Crystal, Space group, Case, measured, Method, Result
AgPdAl2O4, R-3m, -, -, "r2SCAN, for the best-conducting or the mean polarisation", photon energy at which the interband ε2 reaches 1 for the best-conducting or the mean polarization 0.65 eV
KGeB3, R-3m, -, -, DFT (r2SCAN), shear modulus μ 78 GPa; elastic modulus 183 GPa
Al2S3, I41/amd, -, "Al2S3 (P61): formation enthalpy -172.9 kcal/mol (298 K, combustion microbomb calorimetry)", DFT (r2SCAN), formation energy per atom -1.2 eV atom⁻¹
WRe, P4/nmm, (101) surface, -, DFT-PBEsol, surface energy σ 3.7 J/m^2